{"formula": "orthorhombic perovskite zinc metagermanate", "case": "(100) slab, 10.1 Å slab", "xc": "PBEsol", "electron affinity χ [eV]": 5.18}
{"formula": "monoclinic Mo4S5Se2Te", "sg": "Pm", "case": "atomically thin sheet, number of layers: 2", "xc": "rVV10", "remark": "doubtful", "E_vac − E_VBM [eV]": 4.80}
{"formula": "Hf5S8Se2", "sg": "P3m1", "case": "neutral Se vacancy (site 2 of 2), 45-atom cell", "xc": "HSE06+D3(BJ)", "calculated highest occupied to lowest unoccupied eigenvalue gap [eV]": 0.000}
{"formula": "hexagonal magnesium diboride", "case": "(10-11) slab, 12.7 Å slab", "xc": "r²SCAN", "vacuum work function [eV]": 3.53}
{"formula": "TlSnGaF6", "sg": "P3", "case": "Ag substituting for Sn, 1 in 6", "xc": "DD-PBE0", "calculated highest occupied to lowest unoccupied eigenvalue gap [eV]": 3.656, "net spin magnetic moment per cell [μ_B]": 1, "maximum site-projected spin moment [μ_B]": 0.247}
{"formula": "triclinic Y6GeP2Se3", "sg": "P-1", "case": "V_P× defect, supercell size: 36 atoms", "xc": "HSE06", "density of electronic states g(E) within roughly 0.4 eV on either side of the Fermi level [states/eV per atom]": 0.274}
{"formula": "CePdP", "sg": "P63/mmc", "xc": "PBEsol", "electron spin polarization in an energy window around EF [%]": 75.44, "maximum site-projected spin moment [μ_B]": 0.738}
{"formula": "stannite-type CZTS", "case": "Co_Cu defect, sublattice concentration 1/8", "xc": "PBEsol+DMFT", "largest persistent d-electron local moment in the paramagnet [μ_B]": 1.899, "largest instantaneous d-electron local moment [μ_B]": 1.979}